Crystal & Space group & System & Functional & Remark & Formation energy per atom [eV atom⁻¹] & observed \\
\hline
ordered Hf$_{0.75}$Ti$_{0.25}$N & R-3m, no. 166 & - & DFT-PBE & - & -1.71 & - \\
Hf2ZrTiO8 & P2 & - & SCAN & doubtful: it includes the strain energy of another functional's geometry & -3.73 & - \\
ordered In$_{0.5}$Ga$_{0.5}$CuO$_{2}$ & P-3m1, no. 164 & - & MACE-MPA-0 (machine-learned potential) & - & -1.33 & - \\
AgBiO$_{2}$ & C2/m, no. 12 & - & DFT-PBE & doubtful: it includes the strain energy of another functional's geometry & -0.70 & - \\
ordered AlP$_{0.2}$As$_{0.4}$Sb$_{0.4}$ & R3m, no. 160 & - & DFT-PBE & - & -0.35 & - \\
ZrHfC2 & P4/mmm & - & DFT (r2SCAN) & - & -1.10 & - \\
ordered Ba$_{0.5}$Ca$_{0.5}$HfO$_{3}$ & P4/mmm, no. 123 & - & DFT-PBEsol & - & -3.34 & - \\
Ca3SSe2 & P-6m2 & P-6m2 order with 25% unlike pairs & PET-MAD-S 1.6+D3(BJ) (machine-learned potential) & - & -2.36 & - \\
SiSn & P63mc & started as P63mc (form 1) & DFT (r2SCAN) & doubtful: it includes the strain energy of another functional's geometry & 0.16 & - \\
Cs$_{4}$BiTaCl$_{12}$ & P-3m1, no. 164 & - & PET-MAD-S 1.6+D3(BJ) (machine-learned potential) & - & -1.94 & - \\
Sr$_{5}$OSe$_{4}$ & I4/mmm, no. 139 & - & MACE-MPA-0 (machine-learned potential) & - & -2.12 & - \\
ZrBr$_{4}$ & P2/c, no. 13 & - & SevenNet-l3i5+D3(BJ) (machine-learned potential) & - & -1.61 & ZrBr4 (cubic, Pa-3): formation enthalpy -760.7 kJ/mol (298 K) \\
Ta$_{3}$WC$_{2}$N$_{2}$ & Cm, no. 8 & - & TPSS & doubtful: it includes the strain energy of another functional's geometry & -0.71 & - \\
NbV$_{3}$O$_{8}$ & C222, no. 21 & - & DFT-PBEsol & - & -2.50 & - \\
In$_{4}$LiF$_{5}$ & R-3m, no. 166 & - & SevenNet-0 (machine-learned potential) & - & -1.72 & - \\
Cs2TlBiI6 & Fm-3m & - & DFT (LDA) & doubtful: it includes the strain energy of another functional's geometry & -1.18 & - \\